First-principles data

| Crystal | Space group | Theory | Density [g/cm³] | Energy above competing phases [meV/atom] | Cohesive energy [eV/atom] |
|---|---|---|---|---|---|
| CoSc₇Cl₁₂ | No. 148 | r²SCAN+rVV10 | 2.92 | -44 | 4.65 |